DFT results

| Compound | System | Method | Remark | Result |
|---|---|---|---|---|
| HfO2 (amorphous, 6.7 surface OH per nm²) | surface Hf atom (bonded to 6 O, and to Cl of the adsorbate; 1.4 Å below the adsorbate-free surface's top heavy atom) beside reacted MoOCl4 (split into Cl3MoO (on O) and Cl (on Hf)), coverage 0.84 per nm² | PBEsol ΔSCF on r²SCAN+rVV10 geometries | its lab check passed, but had no case like this; one small patch, and a learned potential made the glass; other products may be lower; less sure for a transition metal in a compound | Hf 4f7/2 chemical shift referenced to the substrate's own Hf 4f7/2 line 0.69 eV |
| (101) face of alpha-cristobalite SiO2 carrying 4.9 hydroxyls per square nanometre as single silanols | Hf atom (in C7H11HfO2; bonded to 2 O and 5 C, and to O of the surface) of the adsorbed product of the step O-Hf(MeCp)2(OMe)* + H2O → O-Hf(MeCp)(OH)(OMe)* + MeCpH (earlier: Hf(MeCp)2Me(OMe) binds at O-H and loses Me as CH4), coverage 0.61 per nm² | r²SCAN ΔSCF on r²SCAN+rVV10 geometries | not checked against measurements; the product may have lower forms; less sure for a transition metal in a compound | core-level Hf 4f7/2 binding-energy shift (relative to Hf bonded to O and 11 C in gaseous Hf(MeCp)2Me(OMe)) 1.31 eV; initial-state part of the Hf 4f7/2 shift (relative to Hf bonded to O and 11 C in gaseous Hf(MeCp)2Me(OMe)) 1.39 eV; final-state (screening) part of the Hf 4f7/2 shift (relative to Hf bonded to O and 11 C in gaseous Hf(MeCp)2Me(OMe)) -0.08 eV |